Simulation summary

1. tetragonal Ge2 Sr1 Zn2 (I4/mmm), relaxed using the r2SCAN functional: HSE06 hybrid DFT ballistic conductance per unit area across the (001) plane 0.191 ×10¹⁵ S/m², ballistic conductance per unit area across the (100) plane 0.243 ×10¹⁵ S/m², ballistic conductance per unit area across the (110) plane 0.238 ×10¹⁵ S/m², ballistic conductance per unit area across the (101) plane 0.240 ×10¹⁵ S/m², ballistic conductance per unit area across the (111) plane 0.237 ×10¹⁵ S/m²
2. Mo/W(100) (single adatom): transition-state theory on RPBE with r2SCAN+rVV10's prefactor (remark: the same calculation in r2SCAN+rVV10 missed its lab check on barriers) Γ$_{hop}$ per path in the easiest direction at 25 °C 4.2e-19 s⁻¹, Γ$_{hop}$ per path in the easiest direction at 100 °C 7.2e-13 s⁻¹, Γ$_{hop}$ per path in the easiest direction at 250 °C 9.4e-06 s⁻¹, Γ$_{hop}$ per path in the easiest direction at 400 °C 0.083 s⁻¹
3. aqueous wet-etch step in which water breaks the Si-Br bond of the post-halogen-etch silicon model cluster SiH$_{2}$(SiH$_{3}$)-Br, associative route in pure H₂O, 3 explicit waters in addition to the reactants: PBE0-D3(BJ)/SMD//B3LYP-D4 (remark: this method missed its lab check; rough, as its top isn't a saddle) ΔG‡ at 25 °C (maximum rise in G from the reactants or any prior minimum) 24.9 kJ/mol, log10 k (Eyring, per bond, k in s⁻¹, 25 °C, pure water) 8.4
4. aqueous conversion of [SiO2F2]²⁻ (tetrahedral, singlet) to [SiF2(OH)4]²⁻ (octahedral, singlet), water gained or lost referenced to the liquid: LC-ωPBE-D3(BJ)/SMD//B3LYP-D4 with no outer waters (remark: not checked against measurements) ΔG⦵ at 25 °C 10.3 kJ/mol
5. α-quartz SiO2 (P3221), As on O's site, net spin 1 μB at charge +2 and 0 μB at charge +1, in a metastable form at charge +1: DD-r2SCAN (remark: it has rearranged away from the named sites; a lower electronic state was found; a lower state was found) mass-weighted displacement ΔQ between charge states +2 and +1 2.29 amu^½ Å, largest shift in atomic position between the relaxed +2 and +1 charge states 0.15 Å
6. amorphous Ga-Zn oxide (Ga:Zn = 5:1), O atom (bonded to 3 Ga at 1.86 to 2.07 Å), defect-free, quenched sample 1: HSE06 on r2SCAN geometries (remark: such values missed their lab check; a learned potential made the glass) ¹⁷O C_Q -4.83 MHz
7. (110)-oriented silicon with hydrogen surface termination outside the reaction site, band of the symmetric stretch of H bonded to two Si (one mode per cell) at the reacting site after the step Si2H5* → SiH* + SiH4(g) (at two bonded surface atoms (Si-Si2H5 and Si-H)), slab model with a cell area of 1.3 nm²: DFT (PBEsol) (remark: the product may have lower forms) harmonic frequency 949 cm^-1
8. gaseous SiHMeCl, name: chlorohydrido(methyl)silicon: ωB97X-D3(BJ) zero-point energy 1.261 eV, smallest harmonic wavenumber 152 cm^-1, highest ν$_{harm}$ 3160 cm^-1
9. diamond (C), Zn$_{C}$ defect, N$_{defect}$ = 1e20 cm^-3, charge state -2, free-carrier scattering omitted: HSE06 (partly with r2SCAN force constants) + T-matrix and Boltzmann transport (remark: the same calculation in r2SCAN missed its lab check on dopants that give free carriers; from a small supercell, whose images affect the defect strongly) κ$_{lat}$ at 300 K with boundary scattering (L = 20 nm) 63.3 W/(m K), κ$_{lat}$ at 300 K with boundary scattering (L = 100 nm) 169 W/(m K), κ$_{lat}$ at 300 K with boundary scattering (L = 1000 nm) 319 W/(m K)
10. an isolated pair of neutral Sc and Pb atoms, lowest electronic state found, classical scattering by the repulsive part of the potential, by centre-of-mass energy: scalar-relativistic CCSD(T) (remark: not checked against measurements) elastic momentum-transfer cross section Q$_{m}$ at 100 eV 5.04 Å², elastic momentum-transfer cross section Q$_{m}$ at 300 eV 3.04 Å², elastic momentum-transfer cross section Q$_{m}$ at 1000 eV 1.63 Å², elastic momentum-transfer cross section Q$_{m}$ at 3000 eV 0.856 Å²
11. Rb2LaNb2O7 (Cmcm), r2SCAN structure, axes c < b < a: HSE06 + Boltzmann transport with a constant relaxation time (remark: the same calculation in r2SCAN missed its lab check on Hall coefficients for a constant mean free path; the mean Hall coefficient's sign depends on the scattering that is assumed; may not be converged; so anisotropic that a polycrystal's value can lie far from the mean; numerically unsure, as it hardly conducts in one direction) low-field Hall coefficient R$_{0}$ for H ∥ a at T = 295 K -11.3 ×10⁻¹⁰ m³/C, 295 K ordinary Hall coeff. (low field, B along b, − for electrons, + for holes) 5.88 ×10⁻¹⁰ m³/C, low-field ordinary R$_{H}$ (295 K, H ∥ c) 3.22 ×10⁻¹⁰ m³/C, 295 K ordinary Hall coeff. (low field, avg. over directions, − for electrons, + for holes) -0.727 ×10⁻¹⁰ m³/C
12. polar orthorhombic (Pca2_1) Hf$_{0.5}$Zr$_{0.5}$O$_{2}$, Al on 6.25% of cation sites, compensating O vacancies on 1.56% of O sites, uncompensated O vacancies on 1.56% of O sites, fully relaxed, single Hf$_{15}$Zr$_{15}$Al$_{2}$O$_{62}$ SQS: DFT-LDA (remark: not checked against measurements) cell parameter a 5.172 Å, cell length b 4.971 Å, lattice parameter c 4.991 Å
13. Al1 As1, H$_{i}$ defect, N$_{defect}$ = 1e20 cm^-3, charge state -1, free-carrier scattering omitted: PBEsol (partly with r2SCAN force constants) + T-matrix and Boltzmann transport (remark: the same calculation in r2SCAN missed its lab check on dopants that give free carriers; the defect's scattering is probably a little low) lattice thermal conductivity (LTC) at T = 200 K 44.7 W/(m K), lattice thermal conductivity (LTC) at T = 400 K 25.4 W/(m K), lattice thermal conductivity (LTC) at T = 600 K 17.8 W/(m K)
14. hydrogen interstitial defect in a-In-Zn-O, In/Zn = 2/1, 168-atom cell, configuration 2: r2SCAN + transition-state theory (remark: a learned potential made the glass; the activation energy is too high, to judge by measurements) log10 of the defect diffusion coefficient in cm²/s for charge state +1 at 100 °C -18.9, log10 of the defect diffusion coefficient in cm²/s for charge state +1 at 200 °C -15.1, log10 of the defect diffusion coefficient in cm²/s for charge state +1 at 300 °C -12.6, log10 of the defect diffusion coefficient in cm²/s for charge state +1 at 400 °C -10.9
15. free-standing (100) slab of polar orthorhombic (Pca21) ZrO$_{2}$ with 4 cation layers, top and bottom surfaces each with 2 adsorbed H$_{2}$O per 26 Å² cell, polar direction c: r2SCAN+rVV10 (remark: not checked against measurements) tensile surface stress along the 5.06 Å in-plane lattice vector (compression negative) 0.52 N/m, in-plane surface stress normal to the 5.06 Å lattice vector (positive = tensile) -1.05 N/m, unsigned shear surface stress along the cell's 5.06 Å side 1.22 N/m
16. BHN(CH3)2 adsorbed on Mo(321): r2SCAN+rVV10//rev-vdW-DF2 (remark: the same calculation in rev-vdW-DF2 missed its lab check) formation energy with BH$_{3}$(g), NH$_{3}$(g), CH$_{4}$(g) and H$_{2}$(g) as reference species -1.83 eV